defect chalcopyrite CdGa2S4 in I-4, (121) surface / r2SCAN / surface energy 0.58 J/m²
sodium zinc fluoride Na2ZnF4 in Pbam, orthorhombic, (010) facet / r2SCAN / surface energy 0.63 J/m²